{"compound": "monoclinic Pd2In3", "space_group": "C2/m", "system": "at p = 0.5 GPa", "method": "PBEsol", "computed band gap [eV]": 0.00}
{"compound": "monoclinic ordered Sn0.5Ge0.5Si2N4", "space_group": "Pm", "method": "GFN1-xTB (tight binding)", "volume [Å³/atom]": 11.9}